First-principles data

At the rev-vdW-DF2 level, the band of the antisymmetric C-H stretch of CH2 bonded to C and Zn (one mode per cell) at the reacting site after the step O-H* + ZnEt2 → O-ZnEt* + C2H6 on hydroxylated m-HfO₂(-111) (2.3 terminal OH and 2.3 μ-OH per nm²) (1.3 nm² surface cell) (remark: such values missed their lab check in r2SCAN+rVV10; the product may have lower forms) shows a harmonic wavenumber of 2988 cm-1.
At the PBEsol at r2SCAN's lattice level, a defect pair of a silicon atom occupying an aluminum lattice site and a carbon atom occupying an aluminum lattice site in alpha-alumina in R-3c (charge +2, C3 symmetry, local vibrational mode: the highest of 2, 2-fold degenerate) (remark: its lab check passed, but had no case like this) shows a harmonic wavenumber (80-site cell, one k-point) of 1385 cm-1.
According to PBEsol, the band of the symmetric C-H stretch of CH3 bonded to Si (9 modes per cell) on amorphous SiO₂ slab terminated with 2.1 O-Si(CH3)3 and 2.1 OH per nm² of surface (1.5 nm² surface cell) (remark: such values missed their lab check in r2SCAN+rVV10; one small patch, and a learned potential made the glass) has a harmonic wavenumber (intensity-weighted mean) of 2950 cm-1.
According to r2SCAN+rVV10, the band of the symmetric N-H stretch of weakly hydrogen-bonded NH2 bonded to Si (2 modes per cell) at the reacting site before the step N-H* + SiMe3Cl → N-SiMe3* + HCl on β-Si₃N₄(0001) surface terminated with 6.0 NH₂ and 6.0 NH per nm² (1.5 nm² surface cell) (remark: such values missed their lab check in r2SCAN+rVV10) has a harmonic wavenumber (intensity-weighted mean) of 3498 cm-1 and a harmonic wavenumber with D in place of H of 2529 cm-1.
According to PBEsol at r2SCAN's lattice, Si on C's site next to interstitial H in C in Fd-3m (charge -1, C3v symmetry, local vibrational mode: the 2nd highest of 2, 2-fold degenerate) has a harmonic wavenumber of 1845 cm-1.
According to HSE06 at r2SCAN's lattice, a defect pair of a vacant indium site and a nitrogen atom occupying an oxygen lattice site in IGZO (InGaZnO₄) in P2/m (Ga and Zn ordered in rows, charge +2, C1 symmetry, local vibrational mode: the highest of 3) (remark: its lab check passed, but had no case like this) has a harmonic wavenumber of 1382 cm-1.
At the HSE06 at r2SCAN's lattice level, a defect pair of an interstitial hydrogen atom and a chlorine atom occupying a carbon lattice site in 4H-silicon carbide (4H polytype, charge +2, Cs symmetry, local vibrational mode: the 3rd highest of 3, a bend or wag of H across its bond to Si) (remark: the structure may be metastable in r2SCAN) shows a harmonic wavenumber of 1288 cm-1.
At the PBEsol level, the band of the Ge-Si stretch of SiH2 bonded to C and Ge (one mode per cell) at the reacting site after the step SiH3CH3(g) → SiH2CH3* + H* (at neighbouring atoms of two dimers in one row (bare Ge and bare Ge)) on clean (2 × 1) Si(001) surface (2.4 nm² surface cell) (remark: the product may have lower forms) shows a harmonic wavenumber of 339 cm-1.